{"compound": "ZnPd9Ta2", "space_group": "P4/mmm", "system": "tungsten-on-tantalum substitution, 1 in 8", "method": "r²SCAN", "density of states within about 0.4 eV of the Fermi energy [states/eV per atom]": 0.502}